Computed values

HfOsCoGa (space group F-43m) by DFT-LDA (remark: without LO-TO splitting) => top optical phonon 210 cm⁻¹
ordered PbCdS1.5Te0.5 (space group Cm), +1.6% strain along the [010] axis, no transverse cell relaxation by DFT (PBEsol) (remark: doubtful: this method may have relaxed the cell to another structure than the given one; without LO-TO splitting) => top optical phonon 224 cm⁻¹
RhAg4 (space group I4/m) by PET-OMat-S (machine-learned potential) (remark: without LO-TO splitting) => top optical phonon 164 cm⁻¹
BiSAt (space group P2_1/m), uniaxial [100] strain of +3% by r2SCAN+D3(BJ) (remark: without LO-TO splitting) => top optical phonon 251 cm⁻¹
ScRuNiAl (space group F-43m) by HSE06 hybrid DFT (remark: without LO-TO splitting) => top optical phonon 311 cm⁻¹
NiZrO3 (space group R-3), +1.5% biaxial strain in (10-10), no Poisson relaxation by r2SCAN meta-GGA (remark: without LO-TO splitting) => top optical phonon 641 cm⁻¹
Sr2CuO3 (space group Immm), under biaxial strain of +1% in the (010) plane by r2SCAN meta-GGA (remark: without LO-TO splitting) => top optical phonon 541 cm⁻¹
Ti4HfRu (space group P4/mmm) by DFT (PBEsol) (remark: without LO-TO splitting) => top optical phonon 308 cm⁻¹
SrBi2Sc2O7 (space group R32) by MACE-MPA-0 (machine-learned potential) (remark: without LO-TO splitting) => top optical phonon 755 cm⁻¹
B2 PdAl (space group Pm-3m) by PET-MAD-S 1.6 (machine-learned potential) (remark: without LO-TO splitting) => top optical phonon 238 cm⁻¹
BeCdHgSe3 (space group Cm) by DFT (PBEsol) (remark: without LO-TO splitting) => top optical phonon 486 cm⁻¹
CrFeCoSi (space group F-43m) by DFT (PBEsol) (remark: without LO-TO splitting) => top optical phonon 339 cm⁻¹
Ca2Co3Au (space group R-3m) by HSE06 hybrid DFT (remark: without LO-TO splitting) => top optical phonon 240 cm⁻¹
TaAsO (space group P21/c) by r2SCAN meta-GGA (remark: without LO-TO splitting) => top optical phonon 625 cm⁻¹
ordered In0.6Al0.4Sb0.4As0.6 (space group R3m), +2% strain along the [1-100] axis, no transverse cell relaxation by DFT (PBEsol) (remark: without LO-TO splitting) => top optical phonon 347 cm⁻¹
InTlAl3Sb5 (space group Imm2) by DFT (PBEsol) (remark: without LO-TO splitting) => top optical phonon 316 cm⁻¹
ordered Ti0.5Zr0.5GeAs (space group P4mm) by MACE-MPA-0 (machine-learned potential) (remark: without LO-TO splitting) => top optical phonon 270 cm⁻¹
ordered In0.6Al0.4P0.4As0.6 (space group R3m), under biaxial strain of -0.5% in the (0001) plane by PET-OMat-S+D3(BJ) (machine-learned potential) (remark: without LO-TO splitting) => top optical phonon 438 cm⁻¹
In3BO3 (space group P6_3/m) by MACE-MPA-0+D3(BJ) (machine-learned potential) (remark: doubtful: it relaxed to a cell whose proportions differ from the given one's by over 8%; without LO-TO splitting) => top optical phonon 1099 cm⁻¹
ZnAlSbTe (space group R3m) by DFT (PBEsol) (remark: without LO-TO splitting) => top optical phonon 318 cm⁻¹
SrMgAu2 (space group P4/mmm) by HSE06 hybrid DFT (remark: without LO-TO splitting) => top optical phonon 194 cm⁻¹
PbSi5C6 (space group P31m) by DFT (PBEsol) (remark: without LO-TO splitting) => top optical phonon 877 cm⁻¹
Ni2Co3Pd (space group P-6m2) by r2SCAN meta-GGA (remark: without LO-TO splitting) => top optical phonon 291 cm⁻¹
TiV2C2 (space group R-3m) by PET-MAD-S 1.6 (machine-learned potential) (remark: without LO-TO splitting) => top optical phonon 629 cm⁻¹
BAl4As4Sb (space group I-4m2), applied [100]–[001] shear of +1.5% by HSE06 hybrid DFT (remark: without LO-TO splitting) => top optical phonon 576 cm⁻¹
CaGaH5 (space group P2_1), under biaxial strain of +1% in the (001) plane by r2SCAN meta-GGA (remark: without LO-TO splitting) => top optical phonon 1969 cm⁻¹
In3AlNP3 (space group Cm) by DFT (PBEsol) (remark: without LO-TO splitting) => top optical phonon 478 cm⁻¹
InGa3Al2P6 (space group Cm) by DFT (PBEsol) (remark: without LO-TO splitting) => top optical phonon 440 cm⁻¹
InGa5P4As2 (space group P3m1), constrained to the InAl5P4As2 lattice by r2SCAN meta-GGA (remark: without LO-TO splitting) => top optical phonon 377 cm⁻¹
CrCoPt2 (space group P4/mmm) by HISS (remark: doubtful: the cell isn't fully relaxed; without LO-TO splitting) => top optical phonon 242 cm⁻¹
Pd2Ag2Al (space group I4/mmm) by HSE06 hybrid DFT (remark: without LO-TO splitting) => top optical phonon 330 cm⁻¹
PtSeTe (space group P-3m1), uniaxial [1-100] strain of -1.5% by HSE06+D3(BJ) (remark: without LO-TO splitting) => top optical phonon 230 cm⁻¹